Computed values

## substitutional N at the O site in amorphous InGaZnO4, net defect charge -1, nitrogen as nitride, bound to gallium at 1.90 Å and to three indium atoms at 2.10, 2.19 and 2.20 Å
r2SCAN results
remark: a learned potential made the glass
highest harmonic wavenumber of the defect's atoms, with the host held: 724 cm-1
Bader charge of that N: -1.56 e